First-principles data

- monoclinic HfO2 [P21/c], Mg on Hf's site next to Sc on Hf's site, charge 0, spin 1/2, about C1 symmetry, nucleus: Hf with 7 O at 2.03 to 2.30 Å, 2.3 Å from the atom with the most spin: DD-PBE0 on HSE06 geometries (remark: the isotropic part lacks core polarization) ¹⁷⁷Hf isotropic hyperfine parameter a_iso -5.54 MHz, ¹⁷⁷Hf dipolar HFC A_dip (A∥ = A_iso + 2A_dip) 0.68 MHz
- RuCp2/Rh(111) (clean surface), coverage 1.01 per nm², intact: r2SCAN+rVV10 (remark: partly dissociated, with a bond stretched by over 18%; at best metastable, as a reacted form is lower in r2SCAN+rVV10) largest Ru-C bond length change, adsorbed minus free molecule 2.121 Å, largest change in C–C bond distance upon adsorption 0.072 Å, largest C-H bond length change, adsorbed minus free molecule 0.017 Å
- orthorhombic (Pca2_1) Hf0.5Zr0.5O2(001) ferroelectric capacitor with W(110) electrodes at zero bias, 8 cation planes thick, ordered alloy, bcc W strained to fit the film, abrupt single-domain model, polarization counted from cubic fluorite, with Sc in place of all the outermost cations and 1/2 O removed for each outermost cation at its top interface, polarized away from the top interface: PBEsol on r2SCAN+rVV10 geometries (remark: not checked against measurements) ΔΦBn (top interface, vs. stoichiometric interface) 0.81 eV
- solid Fe(C10H14O2)(CO)3 (C10H14O2 has SMILES CC(=O)OC1=CCC(C)(C)C=C1), molecular crystal, space group P21/c, 4 formula units per primitive cell: rev-vdW-DF2 average iron–carbon bond length 1.951 Å, intermolecular d_min(O···H) 2.35 Å, intermolecular d_min(O···C) 3.04 Å, intermolecular d_min(C···H) 2.79 Å, intermolecular d_min(Fe···O) 3.79 Å
- low-density a-InGaZnO4 (ρ = 5.24 g/cm³), O atom (bonded to 2 Ga and 1 Zn; 2.81 Å from the defect) at an O vacancy with one H 4.2 Å away (charge -1; as H on metal; the missing O was bonded to 2 In and 1 Zn; the metals nearest to the vacant site are In at 1.6 Å, In at 1.8 Å, Zn at 2.2 Å, Zn at 2.6 Å and In at 3.4 Å): HSE06 on r2SCAN geometries (remark: such values missed their lab check; a learned potential made the glass; metals trap two of the electrons, and in HSE06 such forms are almost never as stable as charge +1; the sign means little, as η is near 1) ¹⁷O quadrupole coupling C_Q (eQV_zz/h) 4.47 MHz
- unmodified iridium (111), ordered monolayer of the carboxylic acid C5H10O2 (R-COOH → RCOO* + ½ H2, R = butyl), 3.93 molecules per nm², 1 per cell: optB88-vdW on rev-vdW-DF2 geometries (remark: this kind of calculation missed its lab check; such changes were mostly too negative; noisy by about 0.05 eV) work-function modification Δϕ due to the coating -1.99 eV
- clean (-111) face of m-ZrO2, reaction Zr(NMe2)4 → Zr(NMe2)3* + NMe2* (dissociative adsorption), 1.33 nm² cell: r2SCAN+rVV10 (remark: not checked against measurements) binding energy of the reactant to the surface (negative if bound) -3.69 eV, reaction energy referenced to the separated reactants, for the most favourable site found -4.01 eV
- Si–Si bond scission in Si(SiH3)3-SiH3 (Si cluster model) by aqueous F⁻ in the presence of NH4⁺, 3 further explicit waters, etchant at 1 mol/L, its parts already together, direct path with no adduct: LC-ωPBE-D3(BJ)/SMD//B3LYP-D4 (remark: this method missed its lab check) relative Gibbs energy of the pre-reactive complex (25 °C, separated reactants as zero) 29.6 kJ mol⁻¹, Gibbs energy with respect to the infinitely separated reactants of the intermediate with the bond cleaved and a new group attached to the centre at 25 °C 137.2 kJ mol⁻¹, G_rel of the 2nd TS (H transfer, 25 °C, reference: reactants at infinite separation) 148.0 kJ mol⁻¹, ΔG(separated reactants → product complex) at 25 °C 23.3 kJ mol⁻¹
- monoclinic As2Te3, Nb atom occupying an As lattice site (Nb_{As}), on the 4i site with 6 Te neighbours at a mean 2.87 Å: DD-RSH-CAM Nb–Te nearest-neighbour bond length for charge +2 2.61 Å, magnitude of the Nb displacement from its lattice site for defect charge +2 0.05 Å, Nb–Te nearest-neighbour bond length for charge +1 2.76 Å, magnitude of the Nb displacement from its lattice site for defect charge +1 0.16 Å, Nb–As nearest-neighbour bond length for charge -2 2.60 Å, magnitude of the Nb displacement from its lattice site for defect charge -2 0.66 Å
- clean AlN(10-10) slab, band of the Al-N stretch of N bonded to Al and two C (mixed with the symmetric N-C stretch of CH3 bonded to N; one mode per cell) at the reacting site after the step SiMe3(NMe2) → SiMe3* + NMe2*, 0.9 nm² cell: r2SCAN+rVV10 (remark: the product may have lower forms) ⟨d⟩ of the stretching bonds 1.829 Å, axial component of the bond's Cartesian interatomic force constant 15.1 eV/Å², portion of the band attributable to the stated motion 55 %
- Co(0001) + 9.5 H/nm² (adsorbed on the bare surface), reaction 1/2 H2(g) → H(surface), 0.63 nm² cell: r2SCAN+rVV10 (remark: this method missed its lab check) average reaction energy from zero to this coverage -0.61 eV, mean differential reaction energy over the coverage step from 6.3 per nm² to this coverage -0.58 eV
- α-quartz SiO2 [P3221, #154], P–P defect pair (P_{Si}–P_{Si}), net spin 0 μB at charge +2 and 1 μB at charge +1: HSE06 + one-dimensional multiphonon theory (remark: one charge is never the lowest (negative U); the pair isn't bound at some charges; one vibration describes it poorly; from an extrapolated curve; near or past the s-wave limit, so it only shows fast capture; such values missed their lab check badly, and real capture can be far faster) direct nonradiative multiphonon electron capture cross section at T = 300 K, initial charge state +2 3.8e-12 cm², direct nonradiative multiphonon electron capture cross section at T = 150 K, initial charge state +2 7.4e-12 cm², direct nonradiative multiphonon electron capture cross section at T = 450 K, initial charge state +2 2.5e-12 cm², direct multiphonon electron capture coefficient at 300 K for the defect in charge state +2 6.3e-05 cm³/s, Eσ for electron capture near 300 K, initial charge state q = +2 -0.03 eV
- unmodified gold (111), ordered monolayer of the thiol C6H5F9S (R-SH → RS* + ½ H2, R = 1H,1H,2H,2H-perfluorohexyl), 3.43 molecules per nm², 1 per cell: rev-vdW-DF2 (remark: this kind of calculation missed its lab check; without the metal adatoms that real thiolates bind; such changes were mostly too negative; without the herringbone reconstruction) work-function modification Δϕ due to the coating 0.20 eV
- a-In-Zn-O (cation ratio In:Zn = 2:1), In atom (bonded to 5 O at 2.06 to 2.24 Å), defect-free, quenched sample 4: HSE06 on r2SCAN geometries (remark: such values missed their lab check, which had only other elements; a learned potential made the glass) ¹¹⁵In NMR quadrupolar coupling parameter C_Q 363 MHz
- Ni2Si [Pnma, #62], Ru diffusion by exchange with a vacancy, on Ni's site, paired with a vacancy of Ni, axes b < a < c: r²SCAN Bader charge of Ru in the lowest-energy configuration -0.61 e, magnetic moment of the ruthenium atom in the minimum-energy configuration 0 Bohr magnetons, defect relaxation volume in the ground state -0.7 Å3, minimum Ru-Si distance in the ground state 2.40 Å, minimum Ru-Ni distance in the ground state 2.58 Å
- first transition state in the aqueous cleavage of the Ge-O bond of Ge(OH)3-OSiH3 (a cluster model of SiGe's oxide) by F⁻, no further explicit waters, etchant at 1 mol/L, associative path; at this point: Ge-F forms: ωB97M-V/SMD//B3LYP-D4 Wiberg bond index of the Ge–O bond to the leaving group 0.72, intrinsic atomic orbital (IAO) charge on the Ge center 1.77 e, q_IAO(leaving O) -0.98 e, WBI(Ge–F, forming) 0.07
- amorphous oxide with a metal composition of In:Ga:Zn = 2:1:1, Ga atom (bonded to 5 O; 3.05 Å from the defect) at two interstitial H from a split H2 (charge 0; as one H on metal and a hydroxyl; the metals nearest to either H are In at 1.7 Å, Zn at 2.5 Å, Ga at 2.6 Å, In at 2.6 Å and Ga at 3.0 Å): r²SCAN (remark: such values missed their lab check; a learned potential made the glass; the structure isn't a minimum in HSE06) ⁷¹Ga quadrupole coupling constant (C_Q) -16.5 MHz, η (EFG) 0.65
- GaN, Cr atom occupying a Ga lattice site (Cr_{Ga}), charge -1, spin 2, about C3v symmetry, nucleus: Ga with 4 N at 1.92 to 1.97 Å, 3.17 Å from the atom with the most spin, mean of 3 alike: DD-PBE0 on HSE06 geometries (remark: the isotropic part lacks core polarization) isotropic hyperfine parameter a(⁶⁹Ga) 22.0 MHz, ⁶⁹Ga anisotropic hyperfine parameter b (A∥ = a + 2b) 0.89 MHz
- yttrium- and phosphorus-doped TiO2 anatase (1 Y and 1 P in place of titanium in 16 formula units), lowest arrangement found, stress-free: LDA (remark: the same calculation in r2SCAN+rVV10 missed its lab check; the rutile cell can't hold a distortion that may lower it; these methods wrongly put other TiO2 phases below rutile) energy relative to rutile -36.2 meV per formula unit
- a-In-Ga-O (cation ratio In:Ga = 1:5), Ga atom (bonded to 5 O at 1.86 to 2.10 Å), defect-free, quenched sample 5: r²SCAN (remark: such values missed their lab check; a learned potential made the glass) ⁷¹Ga quadrupole coupling constant (C_Q) -13.0 MHz, η (EFG) 0.48
- (0001) Al0.25Ga0.75N capped with Al2O3, Al atom (bonded to 5 O at 1.78 to 1.96 Å; bonded to the added O; 1.7 Å into the amorphous Al2O3 from the interface at the Ga face (0001) of Al0.25Ga0.75N) at a Ga dangling bond (backed by three N) with added OH (charge 0; 0.3 Å into the amorphous Al2O3 from the interface at the Ga face (0001) of Al0.25Ga0.75N) in a stack: HSE06 ΔSCF (remark: atoms' shifts narrowly missed their lab check; one small model of the interface; the glass has partly ordered; the frozen core made Al's shifts 12% off in test molecules) ΔEB(Al 2p) relative to the same atom in the defect-free system -0.06 eV
- GaAs, As–Be defect pair (As_{Ga}–Be_{Ga}), charge 0, spin 1/2, about Cs symmetry, nucleus: As with 3 Ga at 2.48 to 2.49 Å and 1 As at 2.52 Å, 4.13 Å from the atom with the most spin, mean of 2 alike: r2SCAN on HSE06 geometries ⁷⁵As NQCC 126 MHz, Voronoi spin population of the atom 0.135 electrons
- selenium-for-sulfur substitution paired with a neighbouring sulfur vacancy within the same sulfur sublayer of free-standing 1L 2H-MoS2: dielectric-dependent range-separated hybrid r2SCAN (remark: a charge is only barely stable; such values missed their lab check) (+/0) charge transition level above the VBM 0.12 eV, (+/0) charge transition level below the CBM 2.64 eV, vacuum-aligned ε(+1/0) -6.54 eV
- AlTi2N [P63/mmc, #194], Sc atom occupying an Al lattice site (Sc_{Al}): PBEsol on r2SCAN geometries (remark: not checked against measurements) solution energy of Sc relative to bulk Sc and bulk Al 1.17 eV